Calculated properties

Formula & Space group & System & Functional & Result \\
\hline
MgGaInSe$_{2}$STe & P1 & - & PBEsol & electron effective mass 0.15 electron masses \\
ordered CdSi$_{0.5}$Ge$_{0.5}$P$_{1.5}$Sb$_{0.5}$ & P1 & lattice fixed to that of Cd$_{2}$SiGeP$_{3}$As & PBEsol+D3(BJ) & calculated smallest direct gap 0.761 eV \\
Ti8Fe6IrPt & I4/mmm & - & PBEsol & formation energy -0.55 eV per atom \\
Zr$_{5}$Al$_{2}$C$_{3}$ & R-3m & - & PBEsol & volume 16.2 Å³ per atom \\